Crystal & Symmetry & Case & Method & Remark & Surface energy [J/m2] & experiment \\
\hline
Ti5Re2O14 & P21/c & (100) surface & r2SCAN & - & 1.2 & - \\
TlCaN(110) & P4/nmm & - & r2SCAN & - & 0.4 & - \\
TbFeAl$_2$(170) & Cmcm & - & r2SCAN & - & 1.4 & - \\
HgCdF$_4$(201) & P4/mmm & - & r²SCAN+rVV10 & - & 0.7 & - \\
TaNbN$_2$(10$\bar{1}$0) & P$\bar{6}$m2 & - & r2SCAN & - & 2.5 & - \\
GaTaO4 & Pbcn & (010) surface & r2SCAN & - & 1.1 & - \\
Al2Cr3N6 & P6322 & (11-22) surface & r2SCAN & - & 2.4 & - \\
Sc$_2$ZrRe$_5$(10$\bar{1}$0) & R$\bar{3}$m & - & r2SCAN & - & 2.9 & - \\
Ag$_8$CuMg$_{15}$Ga$_7$SnS$_{32}$(10$\bar{1}$) & P1 & - & r2SCAN & - & 0.6 & - \\
Ba$_{12}$Cu$_{10}$Zr$_{11}$O$_{39}$(001) & P$\bar{4}$2m & - & r2SCAN & - & 1.2 & - \\
bismuth orthoborate(101) & P2$_1$2$_1$2$_1$ & - & r2SCAN & - & 0.5 & - \\
Pd$_3$Cu$_2$Au$_4$Sn(10$\bar{1}$7) & R$\bar{3}$m & - & r²SCAN+rVV10 & - & 1.5 & - \\
B$_7$C$_4$N$_7$(100) & Cc & - & r2SCAN & - & 0.1 & - \\
Mg$_3$Ru(SO$_4$)$_4$(110) & C2/m & - & r2SCAN & - & 0.9 & - \\
anatase-type ZrO2 & I41/amd & (101) surface & PBEsol & - & 0.9 & ZrO2 (amorphous): mean surface energy 0.7 J/m² (surface enthalpy, derived from calorimetric data) \\
Ti$_7$WRu$_6$(10$\bar{1}$1) & R$\bar{3}$ & - & r2SCAN & - & 3.0 & - \\
Cu2O & C2/m & (401) surface & r²SCAN+U & - & 0.6 & - \\
Ac$_5$Ge$_3$(11$\bar{2}$2) & P6$_3$/mcm & - & r²SCAN+rVV10 & - & 0.9 & - \\
Na$_2$LuBiTe$_4$(20$\bar{1}$) & P2/c & - & r²SCAN+rVV10 & - & 0.5 & - \\
CsCuWTe$_4$(310) & I$\bar{4}$ & - & r2SCAN & may be polar & 0.2 & - \\
Cu$_2$InAlSe$_2$S$_2$(01$\bar{1}$) & P1 & - & r2SCAN & - & 0.5 & - \\
K$_2$PdTe$_2$(130) & Immm & - & r²SCAN+rVV10 & - & 0.4 & - \\
Na$_2$RhF$_6$(10$\bar{1}$0) & P$\bar{3}$1m & - & r2SCAN & - & 0.3 & - \\
SnGe$_3$O$_8$(221) & Cmmm & - & r2SCAN & - & 1.3 & - \\